First-principles data

When Mo1 Re1 Se8 Ta1 W1 (Pmm2) is calculated with DFT (LDA) (remark: doubtful: it includes the strain energy of another functional's geometry), the excess enthalpy over a mechanical mixture of Pmm2 TaMo₂ReSe₈ and Pmm2 TaW₂ReSe₈ is 0.984 meV/atom.